{"compound": "rhombohedral SrCaTi2F12", "space_group": "R-3m", "method": "HSE06", "computed energy band gap [eV]": 6.71}
{"compound": "orthorhombic Pb3CdSeTe3 (010)", "space_group": "Amm2", "system": "t_film = 22.0 Å", "method": "PBEsol", "remark": "doubtful: the cell's symmetry or starting geometry may have kept it from a lower structure", "conduction band minimum below the vacuum level [eV]": 4.45}
{"compound": "Sr2HfS4", "space_group": "Pbam", "system": "(100) surface, 10.9 Å film", "method": "r2SCAN", "surface energy σ [J m⁻²]": 0.91}
{"compound": "RhSn4", "space_group": "P4/nbm", "system": "(101) surface, 8.5 Å film", "method": "r2SCAN+SOC", "WF [eV]": 4.44}
{"compound": "tetragonal Zr2N2O (100)", "space_group": "I4/mmm", "system": "t_film = 10.0 Å", "method": "HSE06", "computed lowest direct band-gap energy E_dir [eV]": 3.566}
{"compound": "monoclinic Zr2IrZn (010)", "space_group": "P2_1/m", "system": "t_film = 8.6 Å", "method": "PBEsol", "N(E) within ~0.2 eV of E_F [states/eV per atom]": 0.716}
{"compound": "cubic Ba2PoMnO6 (110)", "space_group": "Fm-3m", "system": "t_film = 5.8 Å", "method": "HSE12", "remark": "not the ground state", "conduction band minimum below the vacuum level [eV]": 2.82}
{"compound": "tetragonal LaSc2Zn", "space_group": "P4/mmm", "system": "neutral vacancy on the La sublattice (V(La)), supercell size: 32 atoms, reference: pure elements", "method": "r2SCAN", "formation energy E_f [eV]": 1.65}
{"compound": "trigonal LaRuSbO6", "space_group": "P312", "method": "PBEsol", "largest local magnetic moment (spin contribution) [Bohr magnetons]": 1.231}
{"compound": "trigonal CuMo7N8", "space_group": "P3m1", "system": "far configuration", "method": "r2SCAN", "cell parameter a [angstrom]": 5.755, "lattice constant c [angstrom]": 11.18, "shortest Cu···Cu pair distance d_min [angstrom]": 5.588}
{"compound": "cubic IrRhZnSi (110)", "space_group": "F-43m", "system": "t_film = 4.2 Å", "method": "HSE06", "computed energy band gap [eV]": 0.00}
{"compound": "trigonal Ti6GeSi2", "space_group": "P31m", "system": "neutral vacancy on the Ti sublattice (V(Ti)) (4-fold site), supercell size: 54 atoms, reference: pure elements", "method": "SevenNet-0 (machine-learned potential)", "formation energy E_f [eV]": 1.62}
{"compound": "tetragonal Mn2Fe5Co", "space_group": "I4/mmm", "system": "Au substituting for Co (Au(Co)), 1 out of 4", "method": "PBEsol", "N(E) within ~0.4 eV of E_F [states/eV per atom]": 1.239, "near-E_F spin polarization [%]": 30.24, "total spin moment per cell [Bohr magnetons]": 59.39, "largest local magnetic moment (spin contribution) [Bohr magnetons]": 2.133}
{"compound": "Sc2GaAl3N6", "space_group": "P4mm", "system": "Ca substituting for Sc (site 1 of 2), 1 in 8", "method": "SCAN+rVV10", "computed widest band gap in the vicinity of the Fermi level [eV]": 1.112, "computed energy gap between occupied and unoccupied states [eV]": 0.000}
{"compound": "tetragonal Cs2NiCl5 (100)", "space_group": "I4mm", "system": "t_film = 10.8 Å", "method": "HISS", "largest local magnetic moment (spin contribution) [Bohr magnetons]": 1.077}
{"compound": "In4P3As", "space_group": "P3m1", "system": "(11-20) surface, 6.3 Å film", "method": "r2SCAN", "surface energy σ [J m⁻²]": 0.65}
{"compound": "orthorhombic Fr4HfTe4", "space_group": "Fmm2", "method": "PBEsol", "cell volume per atom [A^3/atom]": 51.0}
{"compound": "orthorhombic Ta6WMo5", "space_group": "Immm", "method": "PBEsol", "cell volume per atom [A^3/atom]": 16.3}
{"compound": "monoclinic Ta2TiNi3Al18", "space_group": "C2", "method": "EAM (force field)", "polycrystalline transverse sound velocity [km/s]": 2.544, "Debye temperature from elastic constants [K]": 337.2}
{"compound": "AlIn4As2Sb3", "space_group": "Cm", "method": "PET-MAD-S 1.6+D3(BJ) (machine-learned potential)", "G_VRH [GPa]": 23.27, "Hill-averaged Young's modulus [GPa]": 60.54, "maximum zone-centre phonon frequency ω_max of the modelled cell [1/cm]": 337.6, "mixing enthalpy with respect to Cm In5As2Sb3 and Cm Al5As2Sb3 [meV/atom]": 4.043, "ν (Hill average)": 0.301, "empirically estimated Vickers hardness [GPa]": 3.513}
{"compound": "trigonal ZrPt2Se6", "space_group": "P-3m1", "system": "Ta substituting for Zr (Ta(Zr)), 1 out of 4", "method": "PET-OMat-S (machine-learned potential)", "remark": "doubtful: it includes the strain energy of another functional's geometry", "energy of substitution [eV]": 1.85}
{"compound": "monoclinic Hf2NiGeSi (010)", "space_group": "C2/m", "system": "t_film = 5.8 Å", "method": "r2SCAN", "surface energy σ [J m⁻²]": 2.39}
{"compound": "orthorhombic AuNbS3", "space_group": "Cmcm", "system": "neutral vacancy on the Au sublattice (V(Au)), 30 atoms/cell", "method": "OFR2", "N(E) within ~0.4 eV of E_F [states/eV per atom]": 0.244}
{"compound": "Co2Ni3Cu2", "space_group": "Cm", "method": "vdW-DF-C09", "N(E) within ~0.4 eV of E_F [states/eV per atom]": 1.101, "near-E_F spin polarization [%]": -60.46, "largest local magnetic moment (spin contribution) [Bohr magnetons]": 1.575}
{"compound": "monoclinic MnCoO4", "space_group": "C2/m", "system": "two-dimensional crystal, N = 3 layers", "method": "r2SCAN+D3(BJ)", "cleavage energy [J m⁻²]": 0.33}
{"compound": "monoclinic SrCaMnBiO6", "space_group": "Cm", "method": "r2SCAN", "N(E) within ~0.4 eV of E_F [states/eV per atom]": 0.161, "near-E_F spin polarization [%]": -1.71, "largest local magnetic moment (spin contribution) [Bohr magnetons]": 2.968, "mixing enthalpy with respect to C2/m Ca2MnBiO6 and C2/m Sr2MnBiO6 [meV/atom]": 6.576}
{"compound": "cubic Y3Cu3Sb4", "space_group": "I-43d", "system": "S substituting for Sb (S(Sb)), 1 out of 16", "method": "HSE06", "remark": "doubtful", "energy of substitution [eV]": 0.33}
{"compound": "tetragonal Ca2LaAgF8", "space_group": "I4/mmm", "system": "neutral vacancy on the Ca sublattice (V(Ca)), 24 atoms/cell", "method": "ωB97X", "computed energy gap between occupied and unoccupied states [eV]": 8.175, "total spin moment per cell [Bohr magnetons]": 2, "largest local magnetic moment (spin contribution) [Bohr magnetons]": 0.726}
{"compound": "tetragonal Ga2Se2Te", "space_group": "I4_1md", "system": "As substituting for Se (As(Se)), 1 out of 12", "method": "MACE-MPA-0 (machine-learned potential)", "energy of substitution [eV]": 1.44}
{"compound": "hexagonal Zr3RhPd2Al3 (10-10)", "space_group": "P-62m", "system": "t_film = 12.4 Å", "method": "r2SCAN+rVV10", "computed energy band gap [eV]": 0.00}
{"compound": "monoclinic Sn5Ge4Si", "space_group": "Cm", "method": "r2SCAN+D3(BJ)-ATM", "remark": "doubtful: it includes the strain energy of another functional's geometry", "formation energy from the elements [eV per atom]": 0.05}
{"compound": "orthorhombic Pd4Au", "space_group": "Immm", "method": "HSE06", "N(E) within ~0.2 eV of E_F [states/eV per atom]": 1.117}